Formula	Space group	Theory	Result	lab value
LaMg2PN4	P3121	r²SCAN	mass per unit volume 4.51 g/cm^3; ΔE vs. competing phases 13 meV atom⁻¹; cohesive energy (E_coh) 4.95 eV per atom	-
TiCuSi	P4/nmm	LDA	mass per unit volume 5.88 g/cm^3; ΔE vs. competing phases 15 meV atom⁻¹; N(E_F) 0.44 per eV per atom	-
3R-GaSe	-	r2SCAN+rVV10	mass per unit volume 5.02 g/cm^3; ΔE vs. competing phases -91 meV atom⁻¹; cohesive energy (E_coh) 3.53 eV per atom	GaSe (hexagonal, P63/mmc): density = 5.03 g/cm³
Zr3Pd4P3	Pnma	r²SCAN	mass per unit volume 8.32 g/cm^3; ΔE vs. competing phases -17 meV atom⁻¹; cohesive energy (E_coh) 5.48 eV per atom; N(E_F) 0.47 per eV per atom	-